## hexagonal C27Ca27HgSe8 (P-6m2)
B3LYP results
calculated E_gap: 0.0 eV

## rhombohedral Al6C3N2 (R-3m)
HSE06 results
calculated E_gap: 0.4 eV

## Rb3SeS4 (C2)
r2SCAN+rVV10 results
calculated E_gap: 1.8 eV

## BiAs3O6 (P21212)
HSE06 results
calculated E_gap: 3.2 eV

## PbZn16Sn7O32 (C2/m)
r2SCANh results
calculated E_gap: 2.3 eV

## hexagonal H6LaNi2 (P6/mmm)
r2SCAN results
calculated E_gap: 0.0 eV

## orthorhombic Al2MgO8Si2 (Cmce)
DD-RSH-CAM results
calculated E_gap: 8.8 eV

## tetragonal AlLiN4SiSn (I-4)
r2SCAN results
calculated E_gap: 2.9 eV